amorphous InGaZnO<sub>4</sub> cooled from the melt at 3 K/ps, In atom (neighbours O at 2.09, 2.13, 2.15, 2.24, 2.25 and 2.26 Å; nearest metal Ga at 2.89 Å; 2.22 Å from the defect) at an O vacancy (charge +2; the missing O was bonded to 3 In; nearest metals In at 2.2 Å, In at 2.3 Å, In at 2.4 Å, Zn at 2.8 Å and Ga at 3.4 Å) by LAK on r²SCAN geometries (remark: such values missed their lab check, which had only other elements; a learned potential made the glass; includes a lasting rearrangement of the glass; the sign means little, as η is near 1) => ¹¹⁵In quadrupole coupling C_Q (eQV_zz/h) -193 MHz, electric field gradient asymmetry parameter 0.92